First-principles data

Y-doped wurtzite AlN with Y on 25% of cation sites, stress-free, one quasi-random Al36Y12N48 cell by r2SCAN+rVV10 → volumetric mass density 3.924 g cm⁻³, effective IR-active phonon frequency for E ⊥ c 567 cm-1, effective IR-active phonon frequency for E ∥ c 478 cm-1
rhombohedral LN (R3c, No. 161), substitutional indium impurity at the niobium site by HSE06 (remark: a charge may not be stable; the host's gap is unsure) → ε(3+/2+) − Ev 1.14 eV, Ec − ε(3+/2+) 4.09 eV, ε(2+/+) − Ev 1.30 eV, Ec − ε(2+/+) 3.93 eV
gas-phase dissociation GeH2Et2 → GeH2Et + C2H5 by PBE0-D3(BJ)//ωB97X-D3(BJ) (remark: not checked against measurements) → dissociation energy at 0 K 3.07 eV
gaseous AlMe(NHMe)⁻, singlet, anion of: methyl(methylamido)aluminium by ωB97X-D3(BJ) → Hirshfeld atomic charge of Al -0.20 e, total Hirshfeld charge of the methyl group -0.40 e, Hirshfeld charge on the methylamido ligand -0.40 e
formation of PtH(CH2CHCH2)2(NH2) from Pt(CH2CHCH2)2 and NH3 by gas-phase oxidative addition by r2SCAN-D4//ωB97X-D3(BJ) (remark: the same calculation in ωB97M-V missed its lab check on activation energies) → activation enthalpy ΔH‡ at 298 K for the singlet pathway from isolated reactants 153.6 kJ/mol
clean Si(001)-2×1, reaction BH3(g) → BH2* + H* (dissociative adsorption; BH2 goes to the Sn atom and H to the Si atom) at the two atoms of one dimer (bare Si and bare Sn), 2.36 nm² cell by RPBE//r2SCAN+rVV10 (remark: not checked against measurements) → precursor-state adsorption energy before reaction (negative = bound) -1.16 eV, reaction energy with the separated reactants as the zero of energy, to the product -1.08 eV
a-In–Ga–Zn–O with cation ratio In:Ga:Zn = 5:1:3, In atom (neighbours O at 2.04, 2.07, 2.12 and 2.17 Å; nearest metal Zn at 2.95 Å; 2.57 Å from the defect) at an O vacancy (charge +1; the missing O was bonded to 4 In; nearest metals In at 2.0 Å, In at 2.3 Å, In at 2.4 Å, In at 2.6 Å and In at 3.7 Å) by HSE06 on r2SCAN geometries (remark: not checked against measurements; a learned potential made the glass; it may ionize in a larger cell; this method's Ga and In couplings were 30 to 70% too small in two measured radicals; the isotropic part lacks core polarization; this form is never the stable one in HSE06) → A_iso(¹¹⁵In) 66.3 MHz, smallest-magnitude principal value of the ¹¹⁵In hyperfine tensor 64.1 MHz, principal ¹¹⁵In hyperfine coupling constant of intermediate magnitude 64.2 MHz, ¹¹⁵In A-tensor principal value (largest by absolute value) 70.6 MHz
perovskite-phase SrTiO3 with 1 magnesium substituted for titanium and 1 oxygen vacancy for every 4 formula units, lowest arrangement found, stress-free, space group Pm, pseudocubic axes a ≤ b ≤ c by LDA (remark: not checked against measurements; the cell is polar, so this may be a frozen ferroelectric's response; omits the quantum motion that keeps real SrTiO3 non-polar; includes local shifts around the defects) → P_ion (formal charges) 9.5 μC cm⁻²
antipolar orthorhombic (Pbca) Hf0.5Zr0.5O2 doped with 6.25 cat.% Sm, charge-compensated by oxygen vacancies on 1.56% of the O sites, stress-free, one quasi-random Hf15Zr15Sm2O63 cell by r2SCAN+rVV10 → effective CN of O 3.4, mean O bond length 2.143 angstrom
a-In–Ga–Zn–O with cation ratio In:Ga:Zn = 1:3:6, O atom (bonded to 1 In, 1 Ga and 2 Zn; 3.20 Å from the defect) at an O vacancy (charge 0; the missing O was bonded to 1 In and 2 Zn; nearest metals Zn at 1.6 Å, Zn at 1.7 Å, In at 1.9 Å, Zn at 3.0 Å and Zn at 3.0 Å) by r²SCAN (remark: such values missed their lab check; a learned potential made the glass) → nuclear quadrupole coupling constant C_Q of ¹⁷O -2.20 MHz, η (EFG) 0.29
chlorine-covered silicon (001) 2×1 surface, reaction SiCl2(g) + Cl* → SiCl3* (insertion in a surface bond) at a surface Ge atom next to Ge, 2.36 nm² cell by transition-state theory on RPBE//r2SCAN+rVV10 (remark: not checked against measurements) → log10 of the reaction rate per free site in s⁻¹ from the gas at 1 Torr and 400 °C -5.4, log10 of the reaction rate per free site in s⁻¹ from the gas at 1 Torr and 600 °C -3.8, log10 of the reaction rate per free site in s⁻¹ from the gas at 1 Torr and 800 °C -2.7, log10 of the reaction rate per free site in s⁻¹ from the gas at 1 Torr and 1000 °C -2.0
InGaZnO4 in a low-density amorphous state at 5.53 g/cm³, O atom (bonded to 2 In and 2 Ga; 2.85 Å from the defect) at an O vacancy holding one H (charge +1; as H on metal; the missing O was bonded to 2 In and 1 Zn; nearest metals In at 2.1 Å, In at 2.1 Å, Zn at 2.7 Å, Zn at 3.6 Å and Zn at 3.6 Å) by LAK on r2SCAN geometries (remark: such values missed their lab check; a learned potential made the glass; the sign means little, as η is near 1) → nuclear quadrupole coupling constant C_Q of ¹⁷O 2.43 MHz
one Pd adatom on unpassivated Si(100) with buckled Si–Si dimers in a p(2×2) arrangement by transition-state theory on PBEsol with r2SCAN+rVV10's prefactor (remark: the same calculation in r2SCAN+rVV10 missed its lab check on barriers) → per-path rate constant for hopping in the lowest-barrier direction at 25 °C 19 s⁻¹, per-path rate constant for hopping in the lowest-barrier direction at 100 °C 3100 s⁻¹, per-path rate constant for hopping in the lowest-barrier direction at 250 °C 990000 s⁻¹, per-path rate constant for hopping in the lowest-barrier direction at 400 °C 2.4e+07 s⁻¹
SiMe3F adsorbed on bare anatase TiO2(101), coverage 0.86 per nm², intact by RPBE-D3//r2SCAN+rVV10 (remark: not checked against measurements; at best metastable, as a reacted form is lower in r2SCAN+rVV10) → ΔE_ads (negative means binding) -0.76 eV
amorphous SiOCN with 11 at.% H (Si40O40N18C10H14 model), one NH3 molecule, at one cell's bottleneck, in a ring of 7 Si, 2 N and 5 O atoms, centred 1.31 Å from the nearest atom of the undisturbed glass, closest contact H to O 1.53 Å, at the transition state by r2SCAN+rVV10 (remark: the glass is a bond-switching model) → 7th highest harmonic normal-mode frequency of the gas species with the glass network fixed 950 cm-1, 8th highest harmonic normal-mode frequency of the gas species with the glass network fixed 750 cm-1, 9th highest harmonic normal-mode frequency of the gas species with the glass network fixed 590 cm-1, 10th highest harmonic normal-mode frequency of the gas species with the glass network fixed 440 cm-1, 11th highest harmonic normal-mode frequency of the gas species with the glass network fixed 240 cm-1
Rh (Fm-3m), free-standing 1.76 nm thick (111) film, 8 atomic layers, with 8 N atoms/nm² adsorbed in an ordered layer on the top face by r²SCAN (remark: magnetic here, unlike the bulk, perhaps spuriously; the adsorbed layer is unstable against desorbing as molecules) → perpendicular offset Δz of N above the highest-lying atom of the film 1.07 angstrom, closest contact distance from adsorbed nitrogen to any rhodium atom 1.85 angstrom
MgCl2 bulk phase (R-3m), etch reaction MgCl2(s) + 2 HCOOH(g) → Mg(HCOO)2(g) + 2 HCl(g) by r2SCAN+rVV10 → overall reaction energy, normalized per atom removed 2.23 eV
gaseous AuMe(CNMe)⁻, doublet, anion of: methyl(methyl isocyanide)gold by ωB97X-D3(BJ) → shortest central atom–ligand distance d(Au–C) 2.022 angstrom, longest centre–ligand distance r_max(Au–C) 2.089 angstrom, bond angle ∠(C–Au–C) 178 degrees
second transition state in the aqueous cleavage of the Si-F bond of Si(SiH3)3-F (a cluster model of silicon after a halogen's etch) by water, 6 further explicit waters, in pure water, associative path; at this point: Si-F breaks and H transfer by ωB97M-V/SMD//B3LYP-D4 → bond order (Wiberg) of the Si–F linkage to the departing fragment 0.30, net atomic charge of the silicon centre from intrinsic atomic orbitals 0.67 e, partial charge on the leaving fluorine from intrinsic atomic orbital analysis -0.63 e
gaseous GeMe3F by PBE0-D3(BJ) → magnitude of the dipole moment 2.69 D, HOMO energy, E_HOMO -8.43 eV, calculated HOMO-LUMO separation 8.08 eV, zero point energy 294.0 kJ/mol, standard molar entropy at 298 K 372 J/(mol K), harmonic wavenumber of the most intense infrared absorption 845 cm-1
CH2CH* + O* -> CH2C* + OH* on Ru (10-11) by harmonic transition-state theory on rev-vdW-DF2 (remark: this method missed its lab check on barriers) → log₁₀(k1/s⁻¹), forward step, per site with θ = 1 for each adsorbed reactant, T = 200 °C 3.0, log₁₀(k1/s⁻¹), forward step, per site with θ = 1 for each adsorbed reactant, T = 300 °C 4.9, log₁₀(k1/s⁻¹), forward step, per site with θ = 1 for each adsorbed reactant, T = 400 °C 6.2, log10 of the reverse rate constant in s⁻¹ at 300 °C, per site at unit coverages 4.2
a-HfO2 (6.7 OH/nm²), reaction O-H* + HfCp2Me2 → O-Hf(C5H5)2Me* + CH4 (HfCp2Me2 = bis(cyclopentadienyl)dimethylhafnium) at a full inhibitor layer of acetic acid (bound by AcOH + OH* → C2H3O2* + H2O; 6.7 per nm²), less one molecule per cell,, 1.19 nm² cell by HSE06-D3(BJ)//r2SCAN+rVV10 (remark: not checked against measurements; a surface atom is drawn up, over an unknown barrier; an unconfirmed saddle; one patch of a glass that a learned potential made) → ETS − E(separated reactants) 0.76 eV, surface reaction barrier starting from the adsorbed state 1.53 eV, increase in TS energy caused by the inhibitor, relative to the uninhibited surface, each at its best site 1.23 eV
H/Ge(110) (H-capped everywhere but the reacting site), band of the umbrella of GeH3 bonded to Ge (one mode per cell) at the reacting site after the step GeH4(g) → GeH3* + H* (at two bonded surface atoms (bare Ge and bare Ge)), 1.4 nm² cell by PBEsol (remark: not checked against measurements; the product may have lower forms) → IR intensity per cell with the field normal to the surface 69 km/mol
a-In–Ga–Zn–O with cation ratio In:Ga:Zn = 4:2:3, O atom (neighbours In at 2.16 Å (which has 5 O), In at 2.27 Å (5 O), In at 2.29 Å (6 O), In at 2.38 Å (6 O); 2.02 Å from the defect) at an O vacancy (charge +2; the missing O was bonded to 3 In and 1 Ga; nearest metals In at 2.0 Å, In at 2.4 Å, In at 2.7 Å, Ga at 2.9 Å and In at 3.2 Å) by r²SCAN (remark: such values missed their lab check; a learned potential made the glass) → nuclear quadrupole coupling constant C_Q of ¹⁷O 1.47 MHz, η (EFG) 0.12
amorphous SiO2 with 4.1 Si-CH3 per nm², etch step (*O)3Si(CH3) + H2O(g) → (*O)3Si(OH) + CH4(g) (H2O replacing CH3), at the Si that starts bonded to O at 1.61, O at 1.64, O at 1.66 and C at 1.84 Å, whose 1.84 Å bond breaks, 1.45 nm² cell by HSE06-D3(BJ)//r2SCAN+rVV10 with a CCSD(T) cluster correction (remark: r2SCAN+rVV10 missed its lab check on barriers; may include the release of crowding strain; one patch of a glass that a learned potential made; one site of one small amorphous model) → E_act (adsorbed reactants → TS) 2.43 eV, relative TS energy (separated reactants = 0) 2.07 eV, reverse barrier from the adsorbed products 3.42 eV
SiClF3 adsorbate on the Si/Ti-terminated Ti5Si3(0001) facet by RPBE//rev-vdW-DF2 (remark: the same calculation in rev-vdW-DF2 missed its lab check; its magnetic state may differ from rev-vdW-DF2's; the program warned about an electronic state; some starts fell apart, so it may be short-lived) → binding energy to the surface (negative if bound) -0.80 eV, energy of formation from HF(g), SiH4(g), HCl(g) and H2(g) -4.96 eV
cubic cobalt monoaluminide (Pm-3m, No. 221), sulfur trapped by the aluminum vacancy, S next to 8 Co and 6 Al, including the vacancy's formation, S taken from H2S with release of H2, removed Al referred to the pure element by r²SCAN (remark: not checked against measurements; run without spin, though r2SCAN would give the crystal moments) → dissolution energy neglecting zero-point vibrations 3.56 eV, ZPE-corrected solution energy 3.46 eV
gas-phase reaction SiMe3Cl + HF → SiMe2FCl + CH4 by PBE0-D3(BJ) → magnitude of the imaginary frequency at the transition state 831 cm-1, transition-state F-H bond length (bond being broken) 1.240 angstrom, transition-state Si-C bond length (bond being broken) 2.129 angstrom, transition-state C-H bond length (bond being formed) 1.287 angstrom, transition-state Si-F bond length (bond being formed) 1.967 angstrom
decomposition of adsorbed CCHCHC to adsorbed CHCHC and adsorbed atomic carbon on the Mo(321) surface by harmonic transition-state theory on optB88-vdW//rev-vdW-DF2 (remark: the same calculation in rev-vdW-DF2 missed its lab check on barriers) → log10 of the rate constant of the forward reaction in s⁻¹ at 200 °C 4.4, log10 of the rate constant of the forward reaction in s⁻¹ at 300 °C 5.9, log10 of the rate constant of the forward reaction in s⁻¹ at 400 °C 7.0, log10 of the reverse rate constant in s⁻¹ at 300 °C, per site at unit coverages 4.8
gas-phase reaction Fe(acac)3 + HF → FeF(acac)2 + Hacac, acac: acetylacetonato by ωB97M-V (remark: not checked against measurements; a ground state's spin is unsure; the barrier from the reactants' complex may be much higher) → enthalpy of activation, ΔH‡, at T = 298 K for a single step, with separated reactants as the zero of enthalpy 30.8 kJ/mol, GTS − ΣG(separated reactants) at 298 K and 1 bar, one step 81 kJ/mol, GTS − ΣG(separated reactants) at 500 K and 1 bar, one step 116 kJ/mol, GTS − ΣG(separated reactants) at 700 K and 1 bar, one step 151 kJ/mol, activation entropy ΔS‡ at 298 K and 1 bar, elementary step, referenced to the isolated reactants -168 J/(mol K)
the reaction CH2C* → CHC* + H* on Si-terminated PtSi(011) (axes b < a < c) by optB88-vdW//rev-vdW-DF2 (remark: not checked against measurements; the surface itself rearranges) → reaction energy with each species adsorbed separately -0.20 eV
organosilicate glass (SiCOH) with two methyl groups to three Si (modelled as Si27C18O45H54), reaction Si-O + CH3OH → Si-OCH3 + H-O of one molecule with one Si-O bond, at one 1.62 Å bond picked as typical, with the attacked Si bonded to 4 O, and the leaving O to 2 Si at an angle of 139° to the bond by r2SCAN on r2SCAN+rVV10 geometries (remark: not checked against measurements; the glass is a bond-switching model) → pre-reactive complex energy relative to the separated reactants (free molecule and empty glass) -0.23 eV